First-principles data

Hf2AuAl in I4/mmm by RPA@r²SCAN → formation energy per atom -0.4 eV atom⁻¹